Simulation summary

With r2SCAN, we obtain for the (001) surface of Cr in Pm-3n (8.4 Å film) an average nearest-neighbor distance ⟨d_NN⟩ of 2.306 Å, a height difference between the highest and lowest nuclei in the film of 6.648 Å and a minimum nearest-neighbour distance of 2.194 Å.
Calculations on GaNiPt(100) in C2/m (12.0 Å thick) with r2SCAN yield an average nearest-neighbor distance ⟨d_NN⟩ of 2.509 Å, a height difference between the highest and lowest nuclei in the film of 10.46 Å and a minimum nearest-neighbour distance of 2.431 Å.
With r2SCAN, we obtain for In4MnRh5(101) in P4/mmm (9.3 Å thick) an average nearest-neighbor distance ⟨d_NN⟩ of 2.654 Å, a height difference between the highest and lowest nuclei in the film of 8.665 Å and a minimum nearest-neighbour distance of 2.510 Å.
Calculations on Bi2PTi6(10-10) in P-62m (6.3 Å thick) with r2SCAN yield an average nearest-neighbor distance ⟨d_NN⟩ of 2.576 Å, a height difference between the highest and lowest nuclei in the film of 4.509 Å and a minimum nearest-neighbour distance of 2.458 Å.
With r2SCAN, we obtain for Al2MoN2Zr3(11-20) in P3m1 (6.4 Å thick) an average nearest-neighbor distance ⟨d_NN⟩ of 2.242 Å, a height difference between the highest and lowest nuclei in the film of 4.930 Å and a minimum nearest-neighbour distance of 1.984 Å.
With r2SCAN, we obtain for Ag2BaSn2(100) in I4/mmm (7.2 Å thick) an average nearest-neighbor distance ⟨d_NN⟩ of 2.934 Å, a height difference between the highest and lowest nuclei in the film of 5.186 Å and a minimum nearest-neighbour distance of 2.752 Å.
With r2SCAN, we obtain for PPd4(110) in I41/a (3.6 Å thick) an average nearest-neighbor distance ⟨d_NN⟩ of 2.282 Å, a height difference between the highest and lowest nuclei in the film of 2.541 Å and a minimum nearest-neighbour distance of 2.262 Å.
Calculations on a two-dimensional (2D) nanosheet of SiTe3Y in P-31m (3-layer-thick film) with HSE06+D3 yield an average nearest-neighbor distance ⟨d_NN⟩ of 2.587 Å, a geometric thickness (center to center of the outermost atoms) of 18.71 Å and an average interlayer distance d of 7.423 Å.
With PBEsol, we obtain for AgAl4Co2(11-20) in R3m (4.2 Å thick) an average nearest-neighbor distance ⟨d_NN⟩ of 2.445 Å, a height difference between the highest and lowest nuclei in the film of 2.959 Å and a minimum nearest-neighbour distance of 2.172 Å.
With r2SCAN+D3(BJ), we obtain for a sheet of Ta2BSe2 in R-3m (1 layer) an average nearest-neighbor distance ⟨d_NN⟩ of 2.419 Å, a geometric thickness (center to center of the outermost atoms) of 5.900 Å and a unit cell dimension a of 3.369 Å.
With PBEsol, we obtain for a (110)-oriented film of PdPtTe4 (~12 Å thick, indexed on the ordered crystal's axes, outermost Te replaced by Se) an average nearest-neighbor distance ⟨d_NN⟩ of 2.589 Å, a geometric thickness (center to center of the outermost atoms) of 10.78 Å and a separation between a replacement atom and the closest atom in the rest of the thin film of 2.405 Å.
With r2SCAN, we obtain for AgIrMoW(010) in Pmm2 (6.7 Å thick) an average nearest-neighbor distance ⟨d_NN⟩ of 2.660 Å, a height difference between the highest and lowest nuclei in the film of 4.743 Å and a minimum nearest-neighbour distance of 2.615 Å.
Calculations on MgRh2Zn2(100) in P4/mbm (10.3 Å thick) with r2SCAN yield an average nearest-neighbor distance ⟨d_NN⟩ of 2.552 Å, a height difference between the highest and lowest nuclei in the film of 9.162 Å and a minimum nearest-neighbour distance of 2.474 Å.
Calculations on Hg2U(10-10) in P6/mmm (8.8 Å thick) with PBEsol yield an average nearest-neighbor distance ⟨d_NN⟩ of 2.950 Å, a height difference between the highest and lowest nuclei in the film of 7.544 Å and a minimum nearest-neighbour distance of 2.950 Å.
With HSE06, we obtain for N2WZn(11-20) in P63/mmc (5.8 Å thick) an average nearest-neighbor distance ⟨d_NN⟩ of 1.900 Å, a height difference between the highest and lowest nuclei in the film of 4.919 Å and a minimum nearest-neighbour distance of 1.852 Å.
Calculations on CGaNb2 MAX phase(11-20) in P63/mmc (6.2 Å thick) with r2SCAN yield an average nearest-neighbor distance ⟨d_NN⟩ of 2.226 Å, a height difference between the highest and lowest nuclei in the film of 4.628 Å and a minimum nearest-neighbour distance of 2.054 Å.